First-principles data

[HSE06, with r²SCAN's spin-orbit correction and a shift set by hand] Mg2ZnTe3 (space group Cc, #9), wavelength: 355, thickness: 2000, diameter: 80, bias: 5, gap: HSE06, bands: semilocal, hole mobility: 270, shift: 0.58 (remark: with an input set by hand): calculated band gap in the photodiode = 3.26 eV